Q: What does DFT-LDA give for a sheet of BO2N (space group Pmm2) (2 layers) (remark: doubtful)?
A: The WF is 7.79 eV.